initially bare anatase TiO2(101) surface at an adsorbed HCl coverage of 5.2 nm⁻², A = 1.16 nm² per surface cell by r2SCAN+rVV10 → number of broken back bonds per cell 0.0
amorphous silicon oxyfluoride (SiOF) whose F atomic fraction is 7% (represented by Si36F8O68), reaction Si-F + HF → Si-F + HF of one molecule with one Si-F bond, at one 1.58 Å bond picked for a low transition state, with the attacked Si bonded to F at 1.58, O at 1.60, O at 1.61 and O at 1.61 Å, and the leaving F to Si at 1.58 Å, the 1st of 2 such by rev-vdW-DF2 on r2SCAN+rVV10 geometries (remark: barely checked against measurements; the glass is a bond-switching model; probably about 0.2 eV too low, to judge by coupled cluster on molecules) → barrier height ΔE‡ relative to the infinitely separated molecule and glass 0.95 eV, energy barrier relative to the most stable pre-reaction complex at the bond 1.28 eV
the reaction SiBr2Cl2* → SiBrCl2* + Br* on Si-terminated Mo5Si3(110) by RPBE//rev-vdW-DF2 (remark: not checked against measurements) → energy change of the surface reaction, each species adsorbed on its own -1.12 eV
reaction of [Fe(H2O)6]²⁺ with C2H3O2⁻ in water to give [Fe(C2H3O2)(H2O)5]⁺ and H2O, ligand, in any protonation state: acetate by ωB97M-V/SMD//B3LYP-D4 with no outer waters (remark: this method missed its lab check; the method's mean absolute error on like measurements is 8.1 log units) → decadic logarithm of the complexation constant at 25 °C 7.1, standard Gibbs free energy of reaction at 25 °C -40.5 kJ/mol
second transition state in the aqueous oxidation of the Si-Si bond of Si(SiH3)(PH2)(OH)-SiH3 (a cluster model of silicon with phosphorus) by H2O2, 3 further explicit waters, etchant at 1 mol/L, multistep oxidation; at this point: Si-O forms, Si-Si breaks, O-O breaks and 2 H transfers by B3LYP-D4/C-PCM → Si–Si_LG distance (LG: leaving group) 2.452 Å, abs(ν_imag) 172 cm⁻¹
unpassivated germanium (100) in the p(2×2) tilted-dimer structure, surface Ge atom (bonded to 3 Ge, and to Cl of the adsorbate; 0.7 Å below the adsorbate-free surface's top heavy atom) beside intact adsorbed MoO2Cl2, adsorbate coverage of 0.78 per nm² by r2SCAN ΔSCF on r2SCAN+rVV10 geometries (remark: its lab check passed, but had no case like this; a 3p hole stands in for the 3d one) → Ge 3d5/2 core ionization energy (relative to the vacuum level of the surface with no adsorbate, calibrated using one experimental peak) 34.18 eV, E_B(Ge 3d5/2) − E_B(substrate Ge 3d5/2) 0.38 eV, initial-state term of ΔE_B(Ge 3d5/2) relative to the substrate line 0.34 eV, Ge 3d5/2 core-level shift from the substrate line (final-state part only) 0.04 eV
amorphous Al2O3 with 7.2 OH per nm², MoCl5 adsorbed on a full inhibitor layer of (dimethylamino)trimethylsilane (bound by SiMe3(NMe2) + H* → SiC3H9* + C2H7N; 2.7 per nm²), less one molecule per cell,, 1.11 nm² cell by transition-state theory on rev-vdW-DF2//r2SCAN+rVV10 (remark: not checked against measurements; one patch of a glass that a learned potential made; the slab has a lower form; with estimated vibrations) → Arrhenius activation energy of molecular desorption at 400 °C 1.23 eV, log10 of the first-order rate constant for molecular desorption in s⁻¹ at 250 °C 5.2, log10 of the first-order rate constant for molecular desorption in s⁻¹ at 400 °C 7.9, log10 of the first-order rate constant for molecular desorption in s⁻¹ at 550 °C 9.6
the aqueous oxidation of the Si-Ge bond of Si(GeH3)3-GeH3 (a cluster model of SiGe) by H2O2, 3 further explicit waters, etchant at 1 mol/L, multistep oxidation by PBE0-D3(BJ)/SMD//B3LYP-D4 (remark: this method missed its lab check; ωB97M-V's barriers for Ge and SiGe are far above those from measured etch rates) → Gibbs free energy of activation ΔG‡ at 25 °C for the greatest climb from the reactants or any previously reached minimum 128.7 kJ/mol, log₁₀(k_TST/s⁻¹) per bond (25 °C, [etchant] = 1 M) -9.8